Within optB88-vdW//rev-vdW-DF2, the CH2C(O)CHC(O)O* + O* → CHC(O)CHC(O)O* + OH* step on the (100) surface of Rh (remark: the same calculation in rev-vdW-DF2 missed its lab check) is found to have an energy barrier measured from the isolated adsorbed reactants of 1.38 eV.
Within optB88-vdW//rev-vdW-DF2, WO2Cl2* + Si* → WO2Cl* + SiCl* on Si-terminated tetragonal WSi2(112) with a Si precoverage of 14.5 per nm² (1.24 nm² cell) (remark: the same calculation in rev-vdW-DF2 missed its lab check on clean surfaces' barriers; the surface itself rearranges; the search may have missed a lower arrangement of the layer; only an estimate, as no saddle converged) is found to have an energy barrier measured from the isolated adsorbed reactants of 1.08 eV and a transition-state destabilization relative to the clean surface, both energies referenced to the gas (positive = less stable) of 0.61 eV.
the reaction MoF5* + Si* → MoF4* + SiF* on Si-terminated tetragonal MoSi2(112) precovered with 16.9 Si per nm² (1.24 nm² cell) was studied in RPBE//rev-vdW-DF2 (remark: the surface itself rearranges; the layer rearranges into a lower form than its reference; an adsorbed state may be short-lived; a ligand has nearly left the adsorbed molecule; the layer has a lower arrangement that the search missed), where its energy barrier measured from the isolated adsorbed reactants equals 0.57 eV.
Within r2SCAN+rVV10//rev-vdW-DF2, the surface step Al(C2H5)3* + CuCl* → Al(C2H5)3Cl* + Cu* on the Al/Cu-terminated (101) surface of θ-CuAl2 (remark: the same calculation in rev-vdW-DF2 missed its lab check; the path's real top is probably higher; only an estimate, as no saddle converged) is found to have an energy barrier measured from the isolated adsorbed reactants of 1.15 eV.
Within rev-vdW-DF2, the ε-TaN(10-11) surface reaction Ta(CH3)2(NH2)Cl2(ad) + H(ad) → Ta(CH3)(NH2)Cl2(ad) + CH4(ad) (N termination) (remark: this method missed its lab check; a bond is so stretched that an adsorbate may be little more than its pieces; the barrier may be far too high, as the path may not begin at the reactant's lowest pose) is found to have an energy barrier measured from the isolated adsorbed reactants of 1.64 eV.
Within rev-vdW-DF2, adsorbed MoO2Br2 reacting with adsorbed Si to give adsorbed MoO2Br plus adsorbed SiBr on the Si-terminated (110) surface of Mo3Si precovered with 8.9 Si per nm² (1.35 nm² cell) (remark: this method missed its lab check on clean surfaces' barriers; the surface itself rearranges; only an estimate, as no saddle converged) is found to have an energy barrier measured from the isolated adsorbed reactants of 0.22 eV and a transition-state destabilization relative to the clean surface, both energies referenced to the gas (positive = less stable) of 0.28 eV.
the reaction Ru(C2H5)Cp(CO)2* + O* → Ru(CH3CH)Cp(CO)2* + OH* on Ru(10-15) precovered with 5.9 O per nm² (1.69 nm² cell) was studied in optB88-vdW//rev-vdW-DF2 (remark: the same calculation in rev-vdW-DF2 missed its lab check on clean surfaces' barriers; the layer rearranges into a higher form than its reference, and a lower one may exist; the search may have missed a lower arrangement of the layer), where its energy barrier measured from the isolated adsorbed reactants equals 1.40 eV.
Within rev-vdW-DF2, the reaction ZrBr2* + H* -> ZrBr* + HBr* on silicon-terminated ZrSi2(021) (axis order c < a < b) (remark: this method missed its lab check; only an estimate, as no saddle converged) is found to have an energy barrier measured from the isolated adsorbed reactants of 2.10 eV.
Within optB88-vdW//rev-vdW-DF2, the reaction Ir(C2H4)2(acac)* + O* → Ir(C2H4)2* + CH3C(O)2CHC(CH3)O* on Ir(111) precovered with 7.4 O per nm² (1.61 nm² cell, acac: acetylacetonate) (remark: the same calculation in rev-vdW-DF2 missed its lab check on clean surfaces' barriers; only an estimate, as no saddle converged) is found to have an energy barrier measured from the isolated adsorbed reactants of 2.29 eV.
the Hf(NH)Cl3* + H* → Hf(NH)Cl2* + HCl* step on the (100) surface of HfN with mixed Hf/N termination was studied in RPBE//rev-vdW-DF2 (remark: freeing the products takes more than this barrier; the path's real top is probably higher; only an estimate, as no saddle converged; a reactant or product has no intact minimum), where its energy barrier measured from the isolated adsorbed reactants equals 3.14 eV.
the reaction Mo(CH2CHCH2)Cp(CO)2* + H* → MoCp(CO)2* + CH3CHCH2* on Mo(321) was studied in RPBE//rev-vdW-DF2 (remark: an adsorbate's ring lies on the surface, and has nearly left its metal; the saddle is only one stage's, and another may be higher; the barrier may be far too high, as the path may not begin at the reactant's lowest pose; DFT didn't follow the whole path), where its energy barrier measured from the isolated adsorbed reactants equals 0.94 eV.
ZrCpCl3* + Al(CH3)2* → ZrCpCl2* + Al(CH3)2Cl* on Al-terminated D0_23-ZrAl3(110) was studied in RPBE//rev-vdW-DF2 (remark: the barrier may be too low, as DFT didn't follow the whole path), where its energy barrier measured from the isolated adsorbed reactants equals 0.23 eV.
Within rev-vdW-DF2, the reaction Ti(N(CH3)2)2Cl2* + H* → Ti(N(CH3)2)Cl2* + HN(CH3)2* on Si/Ti-terminated Ti5Si3(0001) (remark: this method missed its lab check; the program warned about an electronic state; the barrier may be far too high, as the path may not begin at the reactant's lowest pose) is found to have an energy barrier measured from the isolated adsorbed reactants of 2.04 eV.
the reaction CH3N(CH)CH2CH(CH3)O* + O* → CH3N(C)CH2CH(CH3)O* + OH* on Ni(111) was studied in r2SCAN+rVV10//rev-vdW-DF2 (remark: the same calculation in rev-vdW-DF2 missed its lab check; only an estimate, as no saddle converged), where its energy barrier measured from the isolated adsorbed reactants equals 0.72 eV.
Within RPBE//rev-vdW-DF2, the HCOOH* + Br* → HCOO* + HBr* step on the (110) surface of W is found to have an energy barrier measured from the isolated adsorbed reactants of 1.39 eV.